DFT results

Task: estimate the CCSD(T)//ωB97X-D3(BJ) result for ion-pair production in the gas phase (e + CoCl2 → CoCl⁺ + Cl⁻ + e) (remark: not checked against measurements).
Answer: thermochemical reaction threshold ΔE(0 K) 9.45 eV

Q: What does r²SCAN+rVV10 give for rock salt GaN with Yb on 4.17% of the cation sites (stress-free, one quasi-random Ga46Yb2N48 cell)?
A: The effective coordination number of Ga is 5.9, the mean bond distance of Ga to its bonded neighbours is 2.111 angstrom, the effective coordination number of Yb is 6.0, the mean bond distance of Yb to its bonded neighbours is 2.251 angstrom, the effective coordination number of N is 5.9 and the mean bond distance of N to its bonded neighbours is 2.115 angstrom.

Q: What does rev-vdW-DF2//r²SCAN+rVV10 give for the reaction O-H* + MoCl5 → O-MoCl4* + HCl at a full inhibitor layer of 2,2,6,6-tetramethyl-3,5-heptanedione (enol) (bound by Hthd + OH* → C11H19O2* + H2O; 1.4 per nm²), less one molecule per cell, on amorphous SiO2 film surface with an areal OH density of 4.1/nm² (1.45 nm² supercell) (remark: not checked against measurements; one patch of a glass that a learned potential made; the slab has a lower form)?
A: The reaction energy from the separated reactants to the separated products is -0.13 eV.

Task: estimate the r²SCAN on r²SCAN+rVV10 geometries result for a surface Si atom (bonded to 3 N, and to C of the adsorbate; 0.3 Å below the adsorbate-free surface's top heavy atom) beside intact adsorbed CO on clean β-Si3N4(0001) slab (0.67 nm⁻² coverage) (remark: the surface is metastable, as it has a lower form).
Answer: ground-state QTAIM charge of Si 2.90 e and Bader charge of Si with the core hole (hole charge included) 2.54 e

Task: estimate the PBEsol on r²SCAN+rVV10 geometries result for an M-phase (P21/c) Hf0.5Zr0.5O2 (100) film with 6 layers of metal ions and vacuum on both sides (layered Hf/Zr ordering, 2 adsorbed HF per face, 27 Å² surface cell) (remark: not checked against measurements).
Answer: surface energy per unit area (mean of both faces, relative to the crystal and free HF at 0 K) -0.75 J/m², energy measured from the monoclinic (P21/c) bulk and a reservoir of free HF at 0 K -213.1 meV per cation and integral adsorption energy per HF, starting from the uncovered film (negative for exothermic uptake) -2.092 eV

Task: estimate the DFT (r2SCAN) result for F on O's site in amorphous In-Ga-Zn oxide (In:Ga:Zn = 5:1:6) (charge +1, as a fluoride ion, with F bonded to Zn at 1.98 Å, Zn at 2.03 Å, Zn at 2.06 Å) (remark: a learned potential made the glass).
Answer: highest defect-mode frequency in the harmonic, fixed-host approximation 390 cm⁻¹ and Bader charge on that F atom -0.80 e

Q: What does ωB97M(2)//PBE0-D3(BJ) give for the gas-phase reaction SnF4(NHMe2) → SnF4 + HNMe2 (remark: not checked against measurements)?
A: The BDE_298 is 139.9 kJ/mol.

Q: What does rev-vdW-DF2 give for atomic N adsorbed on Co/Si-terminated CoSi2(110)?
A: The shortest N–Si bond length between adsorbate and surface is 1.66 angstrom and the shortest N–Co bond length between adsorbate and surface is 2.22 angstrom.

Task: estimate the LDA on r²SCAN+rVV10 geometries result for a ferroelectric Pca2_1 Hf0.5Zr0.5O2(001) film sandwiched between Mo(110) electrodes under short-circuit conditions (8-cation-layer monodomain film, cation-ordered, biaxially strained by -2%, sharp interfaces, bcc Mo electrodes strained to the film lattice, P referenced to cubic fluorite) (remark: the same calculation in HSE06 missed its lab check).
Answer: Schottky barrier for electrons ΦBn (P away from the contact) 1.53 eV, Schottky barrier for electrons ΦBn (P toward the contact) 1.60 eV, hole Schottky barrier height with polarization pointing away from the interface 2.45 eV and Schottky barrier for holes ΦBp (P toward the contact) 2.38 eV

Task: estimate the transition-state theory on r²SCAN+rVV10 result for the reaction Mo(CO)5* + H2 → Mo(CO)4(H2)* + CO on hydroxylated monoclinic ZrO2(-111), with 4.5 bridging OH per nm², carrying the product of Mo(CO)6 → Mo(CO)5* + CO (surface cell area 1.33 nm², p = 10 Pa) (remark: not checked against measurements; the ligand could probably leave far faster unaided).
Answer: log10 of the net rate per site in s⁻¹ at 150 °C, ignoring competing reactions -7.5, log10 of the net rate per site in s⁻¹ at 250 °C, ignoring competing reactions -5.2, log10 of the net rate per site in s⁻¹ at 350 °C, ignoring competing reactions -3.6 and log10 of the net rate per site in s⁻¹ at 450 °C, ignoring competing reactions -2.5

Task: estimate the rev-vdW-DF2 result for the reaction MoO2F2* + AlH3* → AlH3F* + MoO2F* on Mo(110) (remark: a much lower path may exist; DFT didn't follow the whole path; a reactant or product has no intact minimum).
Answer: length of the breaking Mo-F bond in the transition state 1.89 angstrom, F–Al distance in the transition state, forming bond 4.46 angstrom, ν_imag of the transition state (magnitude, slab frozen) 96 cm⁻¹, net QTAIM charge on the adsorbate in the transition state -2.20 e and ΔZPE‡ (forward) -0.02 eV

Task: estimate the LC-ωPBE-D3(BJ)/SMD//B3LYP-D4 result for neutral Si–Ge bond hydrolysis in Si(GeH3)(OH)2–GeH3 (SiGe cluster model) in water (neat H₂O, 3 added explicit H₂O, direct route other than the lowest-lying one located, no intermediate adduct) (remark: this method missed its lab check; ωB97M-V's barriers for Ge and SiGe are far above those from measured etch rates).
Answer: activation free energy at 25 °C (largest rise from the reactants or any earlier minimum) 95.4 kJ/mol

Task: estimate the hybrid DFT (HSE06) result for interstitial As in zinc-blende GaAs (space group F-43m) (charge 0, spin 1/2, about Cs symmetry, nucleus: Ga with 4 As at 2.44 to 2.46 Å, 5.6 Å from the atom with the most spin, mean of 2 alike).
Answer: integrated spin magnetization in the atom's Voronoi volume 0.014 electrons, Ns↑ − Ns↓ in the atom's PAW sphere 0.002 electrons, PAW-sphere p spin population of the atom 0.009 electrons and Nd↑ − Nd↓ in the atom's PAW sphere 0.001 electrons

Q: What does r²SCAN on r²SCAN+rVV10 geometries give for a free-standing (100)-cut membrane of rutile-structured TiO2 (P42/mnm) comprising 3 cationic layers (clean surface) (remark: not checked against measurements; these methods wrongly put other TiO2 phases below rutile)?
A: The relative energy with respect to the bulk rutile phase (P42/mnm) is 581.6 meV per cation.

Task: estimate the r²SCAN+rVV10 result for bis(tert-butylimido)bis(dimethylamido)molybdenum adsorbed on a full inhibitor layer of aniline (bound by aniline → C6H6N* + ½ H2; 2.0 per nm²) on clean W(110) (1.48 nm² supercell).
Answer: minimum interatomic distance between H of the adsorbed molecule and W of the substrate surface 2.63 angstrom, vertical position of the precursor's Mo atom relative to the topmost non-hydrogen atom of the unperturbed layer, positive above 3.5 angstrom and net Bader charge of the adsorbed molecule -0.05 e

Task: estimate the binary-encounter-Bethe (BEB) theory on Hartree-Fock orbitals with an ωB97M-V threshold result for gaseous Ru(allyl)Br (name: (allyl)bromoruthenium) (remark: not checked against measurements; Hartree-Fock's electronic state may differ from DFT's).
Answer: total electron-impact ionization cross section Q_ion(70 eV) 16.2 Å², total electron-impact ionization cross section Q_ion(100 eV) 15.7 Å², total electron-impact ionization cross section Q_ion(200 eV) 12.4 Å², total electron-impact ionization cross section Q_ion(500 eV) 7.28 Å² and total electron-impact ionization cross section Q_ion(1000 eV) 4.41 Å²

Q: What does RPBE//rev-vdW-DF2 give for the Ir(211) surface with a layer of adsorbed MeCp ligands (surface cell area 1.09 nm²) (remark: not checked against measurements; a forced packing, past saturation)?
A: The integral formation energy per adsorbate at 3.7 nm⁻², CH4(g)/H2(g) references is 7.25 eV.

Task: estimate the r²SCAN+rVV10 result for the reaction Si-O + HF → Si-F + H-O of one molecule with one Si-O bond in B/P co-doped amorphous silica (3 B and 2 P per 14 Si, Si28B6P4O75 supercell) (local geometry of one site selected for a low transition state: Si–O 1.6 Å, Si–O–Si 138°, 4 O nearest neighbours at the attacked Si, 2 Si at the leaving O) (remark: this method missed its lab check on reaction energies; the glass is a bond-switching model).
Answer: reaction energy ΔE referenced to the isolated molecule and the bare glass, negative if favorable -0.36 eV

Q: What does HSE06 on r²SCAN geometries give for an O atom (bonded to 3 In at 2.04 to 2.15 Å) in amorphous In-Ga-Zn-O (In:Ga:Zn = 10:1:1) (melt-quench model no. 2, without defects) (remark: such values missed their lab check; a learned potential made the glass)?
A: The nuclear quadrupole coupling constant C_Q of ¹⁷O is 3.90 MHz.

Task: estimate the optB88-vdW//r²SCAN+rVV10 result for the reaction [C4H9S]* + Hf(NEtMe)4 → NEtMe* + [C4H9S]Hf(NEtMe)3* (Hf(NEtMe)4 = tetrakis(ethylmethylamido)hafnium) at a full inhibitor layer of butanethiol (bound by BuSH → C4H9S* + ½ H2; 6.1 per nm²) on clean Cu(111) (1.48 nm² supercell) (remark: not checked against measurements; a higher saddle may lie on the way; a surface atom is drawn up, over an unknown barrier; an inhibitor lifts off the surface, over an unknown barrier; from a constrained structure, not a true saddle).
Answer: ΔETS (vs. separated reactants) 1.08 eV and activation barrier from the adsorbed state 1.92 eV

Q: What does HSE06 (partly with r²SCAN force constants) + T-matrix and Boltzmann transport give for a vacancy on O's site in wurtzite BeO (space group P63mc) (neutral, 1e20 defects/cm³, averaged over directions) (remark: the same calculation in r2SCAN missed its lab check; a lower structure may have been missed; this charge state may not be the stable one)?
A: The lattice thermal conductivity at 300 K with a boundary scattering length of 20 nm is 49.1 W/mK, the lattice thermal conductivity at 300 K with a boundary scattering length of 100 nm is 116 W/mK and the lattice thermal conductivity at 300 K with a boundary scattering length of 1000 nm is 197 W/mK.

Q: What does hybrid DFT (HSE06) give for interstitial Zr inside the layer in free-standing monolayer 1T-ZrSe2 (remark: the same atoms are lower as another defect; a carrier spreads over the cell; such sites, shapes and spins missed their lab check)?
A: The total spin moment, charge state +1 is 1 μ_B.

Task: estimate the r²SCAN+rVV10 result for the band of the bend of SiH bonded to three Si (2 modes per cell) at the reacting site after the step SiH2* → SiH* + H* (bridging neighbouring atoms of two dimers in one row (Si and Ge)) on slab of Si(001) with an otherwise unterminated 2×1 surface (cell area 2.4 nm²) (remark: the product may have lower forms).
Answer: ω_harm (lowest mode of the band) 611 cm⁻¹ and harmonic wavenumber of the highest mode in the band 621 cm⁻¹

Q: What does ωB97M-V/SMD//B3LYP-D4 give for the aqueous cleavage of the Si-N bond of Si(OH)3-NHSiH3 (a cluster model of silicon nitride) by HF2⁻ (3 further explicit waters, etchant at 1 mol/L, an alternative to the lowest path found, associative path) (remark: this method missed its lab check; ωB97M-V's Si-N barriers are far below those from measured etch rates)?
A: The activation free energy at 25 °C (largest rise from the reactants or any earlier minimum) is 63.7 kJ/mol.

Q: What does B2GP-PLYP-D3(BJ)//ωB97X-D3(BJ) give for dissociative electron ionisation of an isolated CoBr(CO)3 molecule into CoBr(CO)2⁺, neutral CO and 2 outgoing electrons (remark: not checked against measurements; a ground state's spin is unsure)?
A: The thermochemical reaction threshold ΔE(0 K) is 10.08 eV.

Task: estimate the ωB97M-V//ωB97X-D3(BJ) result for gaseous SeO3 (name: selenium trioxide).
Answer: ionisation energy (vertical) 13.02 eV and electron affinity (adiabatic) 3.36 eV

Q: What does r²SCAN+rVV10 give for a gain peak (mostly the umbrella of CH3 bonded to Si) in the infrared difference spectrum (after less before, reacting groups only, field normal to the surface, 20 cm-1 line width) of the step O-H* + SiMe3(NMe2) → O-SiMe3* + HNMe2 on hydroxylated α-Al2O3(0001) surface with 15.3 bridging OH groups per nm² (cell area 1.4 nm²) (remark: such values missed their lab check in r2SCAN+rVV10; the product may have lower forms)?
A: The harmonic vibrational wavenumber ν̃ is 1251 cm⁻¹.

Task: estimate the optB86b-vdW result for a bilayer of α-In2Se3 (fourfold side up) on α-In2Se3 (fourfold side down) sliding from AbBcA BcAaB to AbBcA CaBbC stacking (site order: bottom to top, uppercase = anion) (remark: not checked against measurements; sensitive to the choice of valence shells; a change to the β form may be easier than sliding).
Answer: sliding barrier (out of AbBcA BcAaB stacking) 34.47 meV per unit cell, sliding barrier per area (out of AbBcA BcAaB stacking) 2.430 meV/Å² and sliding barrier (out of AbBcA CaBbC stacking) 15.69 meV per unit cell

Task: estimate the DFT (r2SCAN) result for a Ga atom (bonded to 4 O; 3.14 Å from the defect) at an O vacancy (charge 0; the missing O was bonded to 2 Ga and 1 Zn; nearest metals Ga at 1.4 Å, Ga at 1.6 Å, Zn at 1.7 Å, Ga at 3.1 Å and Ga at 3.5 Å) in amorphous In-Ga-Zn-O (In:Ga:Zn = 1:1:4) (remark: such values missed their lab check; a learned potential made the glass).
Answer: gallium-71 quadrupolar coupling C_Q 7.5 MHz and asymmetry parameter of the nuclear quadrupole interaction 0.59

Task: estimate the transition-state theory on HSE06-D3(BJ)//r²SCAN+rVV10 result for the reaction [C6H6N]* + Ru(tmm)(CO)3 → [C6H6N]Ru(tmm)(CO)2* + CO (Ru(tmm)(CO)3 = tricarbonyl(trimethylenemethane)ruthenium) at a full inhibitor layer of aniline (bound by aniline + OH* → C6H6N* + H2O; 4.2 per nm²), less one molecule per cell, on amorphous HfO2 film surface with an areal OH density of 6.7/nm² (surface cell area 1.19 nm², p = 10 Pa) (remark: not checked against measurements; from a constrained structure, not a true saddle; one patch of a glass that a learned potential made; with estimated vibrations).
Answer: log10 of the net rate per site in s⁻¹ at 150 °C, ignoring competing reactions -24.5, log10 of the net rate per site in s⁻¹ at 250 °C, ignoring competing reactions -19.9 and log10 of the net rate per site in s⁻¹ at 350 °C, ignoring competing reactions -16.8

Task: estimate the PBEsol + Landauer transport result for the fcc Rh(111) / 4 atomic planes of CsCl-type NiAl(110) / fcc Rh(111) junction (listed from the bottom up, matched at 13:7:13 surface cells, strained by up to 1%, close-packed rows parallel, the two leads twinned) (remark: the same calculation in r2SCAN missed its lab check on sharp joins of pure metals; an idealized interface).
Answer: RA product 1.10 fΩ m², electron reflection coefficient R (mean) 70.7 % and specific Landauer conductance (per unit area) 0.6437 ×10¹⁵ S/m²

Task: estimate the DFT-PBEsol result for layered hexagonal AlN alloyed with B (8.33% of the cation sublattice), flat layers imposed (on a wurtzite-phase (0001) template at +2% epitaxial strain, single quasirandom Al44B4N48 supercell) (remark: not checked against measurements).
Answer: relative energy with respect to the wurtzite film 261.6 meV per formula unit